At the r2SCAN level, triclinic Zn4HgSeTe4 (P1) (+2.4% equibiaxial strain in (001), other strain components zero) shows a conduction-band effective mass of 0.08 m_e. At the PET-MAD-S 1.6 (machine-learned potential) level, tetragonal BaSrAu2S2F2 (P4mm) shows a cell volume per atom of 20.1 Å3/atom.